tetragonal LaTl5Cl8 in I-4, No. 82 by r2SCAN+rVV10 => electron mass (in the ab plane) 3.6 m_e, electron mass (along c) 0.80 m_e
rhombohedral EuBa2B6O12 in R-3, No. 148 by r²SCAN => electron mass (in the ab plane) 0.67 m_e, electron mass (along c) 0.44 m_e
Cd2ZnAsI3 in Pm by r2SCAN+rVV10 => electron mass (along b) 0.15 m_e, electron mass (along c) 0.18 m_e, electron mass (along a) 0.21 m_e
monoclinic Na3AgC2O6 in C2/m, No. 12 by r²SCAN => electron mass (along b) 0.49 m_e, electron mass (at 3° from [10−1]) 0.76 m_e, electron mass (at 25° from [101]) 1.1 m_e